| Compound | Symmetry | Case | Functional | Remark | Room-temperature resistivity [uOhm cm] |
|---|---|---|---|---|---|
| GaZnRu4Sc2 | P4/mmm | - | PBEsol | - | 41.5 |
| SrRhSn | P4/nmm | - | PBEsol | - | 33.3 |
| LaAl3 (lanthanum trialuminide) | Pmmn | - | r2SCAN | - | 30.6 |
| AgBaSi | P63/mmc | cell parameters taken from BaCuSi | PBEsol | - | 37.9 |
| YScCTe | P63mc | on the lattice of YScCSe | PBEsol | - | 30.2 |
| Ni2ZrSb | P63/mmc | - | r2SCAN | - | 59.8 |
| Ni2HfP2 | P-3m1 | - | PBEsol | - | 20.2 |
| Ir2RhTa | P4/mmm | - | PBEsol | - | 8.0 |
| CaCo2GeP | I4mm | on the lattice of SrCo2GeP | r2SCAN | - | 33.2 |
| Mo3Nb5 | P4/mmm | - | r2SCAN | - | 7.5 |
| CuIr2Sc3 | P4/mmm | - | PBEsol | - | 12.0 |
| Al3CuLa2 | Cm | - | PBEsol | doubtful | 64.0 |
| TaTi | P21/m | - | PBEsol | doubtful | 58.6 |
| InAg3Sr2 | Cm | - | r2SCAN | - | 44.7 |
| Zn6HfMg2 | P6/mmm | - | r2SCAN | - | 27.6 |
| SnAu7 | Fm-3m | cell parameters taken from Pt7Sn | PBEsol | - | 9.4 |
| Pt3Au5 | R-3m | - | r2SCAN | - | 4.7 |
| AgZn2Nb | P4/mmm | cell parameters taken from NbAu2Ag | r2SCAN | - | 21.7 |
| Al8CoTi2 | P4/mmm | cell parameters taken from Zr2CoAl8 | r2SCAN | - | 24.0 |
| Ru2VZr | Fm-3m | - | PBEsol | - | 76.1 |
| MoVCu2Ge4 | P4mm | - | PBEsol | doubtful | 126.6 |
| ZrYN2 | P4/mmm | - | r2SCAN | - | 18.8 |
| Au3Pt | P4/mmm | - | PBEsol | - | 3.9 |
| ZnPt3V2 | P4/mmm | - | r2SCAN | - | 18.2 |